DFT results

DFT-r2SCAN run on tau-manganese aluminum [P4/mmm, tetragonal] finished: longitudinal speed of sound in a polycrystal = 6.788 km/s, transverse speed of sound in a polycrystal = 4.163 km/s, elastic Debye temperature = 575.5 K
DFT-r2SCAN run on Co2Pt2Ni3 [C2/m, monoclinic] finished: longitudinal speed of sound in a polycrystal = 5.101 km/s, transverse speed of sound in a polycrystal = 2.653 km/s, elastic Debye temperature = 384.5 K
DFT-PBEsol run on Mg2GdLi [I4/mmm, tetragonal] finished: longitudinal speed of sound in a polycrystal = 3.521 km/s, transverse speed of sound in a polycrystal = 1.736 km/s, elastic Debye temperature = 201.1 K
SevenNet-0 (machine-learned potential) run on tetramanganese nitride (Mn4N) [Pm-3m, cubic] finished: longitudinal speed of sound in a polycrystal = 6.649 km/s, transverse speed of sound in a polycrystal = 2.876 km/s, elastic Debye temperature = 441.7 K
PET-OMat-S (machine-learned potential) run on InAl2GaP3Sb [Imm2, orthorhombic] finished: longitudinal speed of sound in a polycrystal = 5.310 km/s, transverse speed of sound in a polycrystal = 3.011 km/s, elastic Debye temperature = 343.9 K
PET-OMat-S (machine-learned potential) run on WPbO4 [P213] finished: longitudinal speed of sound in a polycrystal = 2.711 km/s, transverse speed of sound in a polycrystal = 1.601 km/s, elastic Debye temperature = 199.4 K
PET-OMat-S (machine-learned potential) run on TaIrCoZn [F-43m, cubic] finished: longitudinal speed of sound in a polycrystal = 4.599 km/s, transverse speed of sound in a polycrystal = 2.184 km/s, elastic Debye temperature = 301.2 K
PET-MAD-S 1.6 (machine-learned potential) run on Zn3SnS4 [Pm-3m] finished: longitudinal speed of sound in a polycrystal = 5.100 km/s, transverse speed of sound in a polycrystal = 2.757 km/s, elastic Debye temperature = 348.8 K
DFT-r2SCAN run on cuprous chloride (CuCl) [F-43m, cubic], fixed CuBr cell finished: longitudinal speed of sound in a polycrystal = 3.435 km/s, transverse speed of sound in a polycrystal = 1.915 km/s, elastic Debye temperature = 224.5 K [experimental value: unstrained CuCl (sphalerite, F-43m): Debye temperature 240 K (300 K); unstrained CuCl (zincblende, F-43m): longitudinal speed of sound 3.512 km/s (Hill average from single-crystal stiffnesses, ultrasonic pulse), transverse speed of sound 1.456 km/s (Hill average from single-crystal stiffnesses, ultrasonic pulse)]
MACE-MPA-0 (machine-learned potential) run on DyNi2Pb [Fm-3m, cubic] finished: longitudinal speed of sound in a polycrystal = 3.266 km/s, transverse speed of sound in a polycrystal = 1.352 km/s, elastic Debye temperature = 174.2 K
DFT-PBEsol run on Ga2Al2P3Sb [Cm, monoclinic] finished: longitudinal speed of sound in a polycrystal = 5.883 km/s, transverse speed of sound in a polycrystal = 3.343 km/s, elastic Debye temperature = 393.8 K
GFN1-xTB (tight binding) run on elemental silver (Ag) [Fm-3m, cubic] finished: longitudinal speed of sound in a polycrystal = 3.891 km/s, transverse speed of sound in a polycrystal = 1.568 km/s, elastic Debye temperature = 198.4 K [experimental value: longitudinal speed of sound 3650 m/s (298 K), transverse speed of sound 1.6 km/s (0.99 fine), Debye temperature 225 K (fcc)]
DFT-PBEsol run on rock-salt scandium monophosphide finished: longitudinal speed of sound in a polycrystal = 7.449 km/s, transverse speed of sound in a polycrystal = 4.372 km/s, elastic Debye temperature = 549.5 K
DFT-r2SCAN run on Ru2CoAl [P4/mmm, tetragonal] finished: longitudinal speed of sound in a polycrystal = 6.510 km/s, transverse speed of sound in a polycrystal = 3.624 km/s, elastic Debye temperature = 511.6 K
DFT-PBEsol run on Pd3Co2 [Cmmm] finished: longitudinal speed of sound in a polycrystal = 5.289 km/s, transverse speed of sound in a polycrystal = 2.627 km/s, elastic Debye temperature = 371.8 K
MACE-MPA-0+D3(BJ) (machine-learned potential) run on CaSc2O4 [Fd-3m] finished: longitudinal speed of sound in a polycrystal = 7.394 km/s, transverse speed of sound in a polycrystal = 3.555 km/s, elastic Debye temperature = 501.5 K
DFT-r2SCAN run on Fe3CoPd2 [C2/m, monoclinic] finished: longitudinal speed of sound in a polycrystal = 5.065 km/s, transverse speed of sound in a polycrystal = 2.265 km/s, elastic Debye temperature = 323.1 K
EAM (force field) run on CoCu3 [Pm-3m, cubic] finished: longitudinal speed of sound in a polycrystal = 4.787 km/s, transverse speed of sound in a polycrystal = 2.505 km/s, elastic Debye temperature = 368.1 K
DFT-PBEsol run on Cd2HfZrN4 [Imma, orthorhombic], ordered Imma structure with 62% unlike-atom pairs finished: longitudinal speed of sound in a polycrystal = 5.839 km/s, transverse speed of sound in a polycrystal = 3.035 km/s, elastic Debye temperature = 436.7 K
DFT-PBEsol run on Mg2Cd2ZnTe5 [Imm2, orthorhombic] finished: longitudinal speed of sound in a polycrystal = 3.465 km/s, transverse speed of sound in a polycrystal = 1.691 km/s, elastic Debye temperature = 177.1 K
PET-MAD-S 1.6 (machine-learned potential) run on HfRh3B [Pm-3m, cubic] finished: longitudinal speed of sound in a polycrystal = 5.315 km/s, transverse speed of sound in a polycrystal = 2.822 km/s, elastic Debye temperature = 391.6 K
DFT-PBEsol run on MnCoSi [I4mm], on the lattice of MnCoGe finished: longitudinal speed of sound in a polycrystal = 5.630 km/s, transverse speed of sound in a polycrystal = 3.126 km/s, elastic Debye temperature = 457.8 K
MACE-MPA-0 (machine-learned potential) run on V6RhPd [Pm-3] finished: longitudinal speed of sound in a polycrystal = 5.924 km/s, transverse speed of sound in a polycrystal = 3.024 km/s, elastic Debye temperature = 422.5 K
PET-MAD-S 1.6 (machine-learned potential) run on TiRhCuSn [F-43m] (remark: doubtful: the cell is unstable against strain in DFT) finished: longitudinal speed of sound in a polycrystal = 4.793 km/s, transverse speed of sound in a polycrystal = 2.098 km/s, elastic Debye temperature = 283.8 K
DFT-PBEsol run on FeCo4Ni [P6/mmm, hexagonal] finished: longitudinal speed of sound in a polycrystal = 6.138 km/s, transverse speed of sound in a polycrystal = 3.083 km/s, elastic Debye temperature = 467.1 K
MACE-MPA-0 (machine-learned potential) run on half-Heusler LiInSn [F-43m, cubic] finished: longitudinal speed of sound in a polycrystal = 2.880 km/s, transverse speed of sound in a polycrystal = 1.329 km/s, elastic Debye temperature = 150.8 K
SevenNet-0 (machine-learned potential) run on MgSc3O [Pm-3m, cubic] finished: longitudinal speed of sound in a polycrystal = 8.280 km/s, transverse speed of sound in a polycrystal = 4.369 km/s, elastic Debye temperature = 561.1 K
GFN1-xTB (tight binding) run on Pd7Pb [Fm-3m, cubic] finished: longitudinal speed of sound in a polycrystal = 3.885 km/s, transverse speed of sound in a polycrystal = 1.584 km/s, elastic Debye temperature = 210.2 K
PET-OMat-S (machine-learned potential) run on Ta6PdGa [Pm-3, cubic] finished: longitudinal speed of sound in a polycrystal = 4.260 km/s, transverse speed of sound in a polycrystal = 2.178 km/s, elastic Debye temperature = 280.1 K
EAM (force field) run on CoPd7 [Fm-3m, cubic] finished: longitudinal speed of sound in a polycrystal = 4.887 km/s, transverse speed of sound in a polycrystal = 2.214 km/s, elastic Debye temperature = 305.9 K
DFT-PBEsol run on CoFe2Se4 [C2/m] finished: longitudinal speed of sound in a polycrystal = 4.736 km/s, transverse speed of sound in a polycrystal = 2.712 km/s, elastic Debye temperature = 361.5 K
SevenNet-l3i5+D3(BJ) (machine-learned potential) run on Ba4Ga6O12S [I-43m] finished: longitudinal speed of sound in a polycrystal = 4.696 km/s, transverse speed of sound in a polycrystal = 2.092 km/s, elastic Debye temperature = 257.9 K